Computed values

| formula | symmetry | functional | result |
|---|---|---|---|
| SnICl | Pnma, no. 62 | r²SCAN+rVV10 | elastic constant (C44) 19.4 GPa; elastic constant (C55) 7.2 GPa; elastic constant (C66) 11.1 GPa |
| SrMgIn3 | I-4m2, no. 119 | DFT (r2SCAN) | elastic constant (C11) 75.0 GPa; elastic constant (C12) 24.0 GPa; elastic constant (C13) 22.8 GPa; elastic constant (C33) 91.7 GPa; elastic constant (C44) 30.5 GPa; elastic constant (C66) 22.7 GPa |
| GdIn | Pmmm, no. 47 | DFT (r2SCAN) | elastic constant (C11) 70.2 GPa; elastic constant (C12) 51.4 GPa; elastic constant (C13) 47.1 GPa; elastic constant (C22) 66.7 GPa; elastic constant (C23) 51.8 GPa; elastic constant (C33) 89.1 GPa |
| La5Bi4S | Immm | r²SCAN+rVV10 | elastic constant (C11) 99.9 GPa; elastic constant (C12) 15.5 GPa; elastic constant (C13) 57.6 GPa; elastic constant (C22) 139 GPa; elastic constant (C23) 15.2 GPa; elastic constant (C33) 101 GPa |
| KZnBP2O8 | C2/c | DFT (r2SCAN) | elastic constant (C44) 28.6 GPa; elastic constant (C55) 21.6 GPa; elastic constant (C66) 13.3 GPa; elastic constant (C15) 4.4 GPa; elastic constant (C25) -11.5 GPa; elastic constant (C35) 1.5 GPa |
| MgIr2In2 | Immm, no. 71 | DFT (r2SCAN) | elastic constant (C11) 203 GPa; elastic constant (C12) 97.2 GPa; elastic constant (C13) 105 GPa; elastic constant (C22) 276 GPa; elastic constant (C23) 92.5 GPa; elastic constant (C33) 199 GPa |
| C7H5CdN3S2 | P21/c, no. 14 | r²SCAN+rVV10 | elastic constant (C11) 45.4 GPa; elastic constant (C12) 11.1 GPa; elastic constant (C13) 13.0 GPa; elastic constant (C22) 24.3 GPa; elastic constant (C23) 10.2 GPa; elastic constant (C33) 16.7 GPa |
| V5IrPt4 | P4/mmm, no. 123 | DFT (r2SCAN) | elastic constant (C11) 479 GPa; elastic constant (C12) 36.7 GPa; elastic constant (C13) 157 GPa; elastic constant (C33) 415 GPa; elastic constant (C44) 159 GPa; elastic constant (C66) 70.6 GPa |
| Y6Ag5Al | Cmmm, no. 65 | DFT (r2SCAN) | elastic constant (C44) 35.4 GPa; elastic constant (C55) 38.7 GPa; elastic constant (C66) 23.4 GPa |
| Ti2Pd2GaSb | I-42d | DFT (r2SCAN) | elastic constant (C11) 182 GPa; elastic constant (C12) 111 GPa; elastic constant (C13) 109 GPa; elastic constant (C33) 180 GPa; elastic constant (C44) 66.5 GPa; elastic constant (C66) 66.4 GPa |
| Zr4AsSe5 | C2/m, no. 12 | DFT (r2SCAN) | elastic constant (C11) 156 GPa; elastic constant (C12) 30.4 GPa; elastic constant (C13) 18.9 GPa; elastic constant (C22) 139 GPa; elastic constant (C23) 51.8 GPa; elastic constant (C33) 104 GPa |
| Ni2RuIr | I-4m2, no. 119 | DFT (r2SCAN) | elastic constant (C11) 411 GPa; elastic constant (C12) 250 GPa; elastic constant (C13) 222 GPa; elastic constant (C33) 473 GPa; elastic constant (C44) 191 GPa; elastic constant (C66) 215 GPa |
| In2S3 (indium sulphide) | C2/m, no. 12 | DFT (r2SCAN) | elastic constant (C11) 96.9 GPa; elastic constant (C12) 27.2 GPa; elastic constant (C13) 22.9 GPa; elastic constant (C22) 101 GPa; elastic constant (C23) 24.0 GPa; elastic constant (C33) 89.9 GPa |
| AuGaTe2 | Ibam, no. 72 | r²SCAN+rVV10 | elastic constant (C44) 15.3 GPa; elastic constant (C55) 18.0 GPa; elastic constant (C66) 20.3 GPa |
| La2Ni3AgSn4 | P-4m2 | DFT (r2SCAN) | elastic constant (C11) 157 GPa; elastic constant (C12) 49.3 GPa; elastic constant (C13) 78.2 GPa; elastic constant (C33) 136 GPa; elastic constant (C44) 32.5 GPa; elastic constant (C66) 37.5 GPa |
| Ta2Pd | P4/nmm, no. 129 | DFT (r2SCAN) | elastic constant (C11) 277 GPa; elastic constant (C12) 190 GPa; elastic constant (C13) 173 GPa; elastic constant (C33) 269 GPa; elastic constant (C44) 90.1 GPa; elastic constant (C66) 103 GPa |
| Sc2NiSn6 | Cmmm, no. 65 | DFT (r2SCAN) | elastic constant (C11) 144 GPa; elastic constant (C12) 39.1 GPa; elastic constant (C13) 61.0 GPa; elastic constant (C22) 120 GPa; elastic constant (C23) 38.6 GPa; elastic constant (C33) 128 GPa |
| ZrAuZn | P63/mmc, no. 194 | DFT (r2SCAN) | elastic constant (C11) 254 GPa; elastic constant (C12) 97.4 GPa; elastic constant (C13) 86.5 GPa; elastic constant (C33) 172 GPa; elastic constant (C44) 30.9 GPa |
| Ta2PtSe2S4 | C2/m | r²SCAN+rVV10 | elastic constant (C11) 42.9 GPa; elastic constant (C12) 12.3 GPa; elastic constant (C13) 21.6 GPa; elastic constant (C22) 183 GPa; elastic constant (C23) 36.7 GPa; elastic constant (C33) 184 GPa |
| CsAgBr2 | Cmcm, no. 63 | r²SCAN+rVV10 | elastic constant (C11) 27.4 GPa; elastic constant (C12) 19.9 GPa; elastic constant (C13) 16.2 GPa; elastic constant (C22) 38.2 GPa; elastic constant (C23) 14.8 GPa; elastic constant (C33) 35.7 GPa |
| La3SbTe2 | C2/c, no. 15 | r²SCAN+rVV10 | elastic constant (C44) 51.3 GPa; elastic constant (C55) 50.7 GPa; elastic constant (C66) 33.6 GPa; elastic constant (C15) -24.0 GPa; elastic constant (C25) 24.6 GPa; elastic constant (C35) 0.3 GPa |
| NaBiW2O8 (sodium bismuth tungstate) | I-4, no. 82 | DFT (r2SCAN) | elastic constant (C11) 140 GPa; elastic constant (C12) 67.6 GPa; elastic constant (C13) 47.1 GPa; elastic constant (C33) 120 GPa; elastic constant (C44) 25.1 GPa; elastic constant (C66) 41.3 GPa |
| Hf2B3 | Cmcm, no. 63 | DFT (r2SCAN) | elastic constant (C44) 236 GPa; elastic constant (C55) 234 GPa; elastic constant (C66) 229 GPa |
| Sm2Ni2In | Cmmm, no. 65 | DFT (r2SCAN) | elastic constant (C11) 110 GPa; elastic constant (C12) 65.7 GPa; elastic constant (C13) 70.4 GPa; elastic constant (C22) 117 GPa; elastic constant (C23) 53.4 GPa; elastic constant (C33) 107 GPa |